barium strontium sulfide Ba2SrS3 [Immm], (0 0 1) facet, 13.2-Å-thick slab by PBEsol -> specific surface energy 0.69 J/m2
Ca3Au9Sn2 [C2/m], (001) surface, 13.4 Å film by r²SCAN+SOC (remark: doubtful: it includes the strain energy of another functional's geometry) -> specific surface energy 0.91 J/m2
Mg4PdAu2 [R-3m], (0001) surface, 14.6 Å film by PBEsol -> specific surface energy 0.87 J/m2
SrN [C2/m], (001) surface, 6.6 Å film by BEEF-vdW (remark: doubtful: it includes the strain energy of another functional's geometry) -> specific surface energy 0.52 J/m2
intermetallic MgRhPdZn (1 1 0) [F-43m], 6.4-Å-thick slab by vdW-DF-C09 (remark: doubtful: it includes the strain energy of another functional's geometry) -> specific surface energy 1.96 J/m2
intermetallic TaMn4Al3 (1 1 0) [P4/mmm], 6.3-Å-thick slab by r²SCAN+rVV10 -> specific surface energy 1.96 J/m2
CsCNSe (0 1 0) [Pnma], 15.9-Å-thick slab by HSE06 -> specific surface energy 0.07 J/m2
copper zinc iodide Cu2ZnI4 [I-42m], (1 0 1) facet, 10.6-Å-thick slab by r²SCAN+D3(BJ)-ATM -> specific surface energy 0.21 J/m2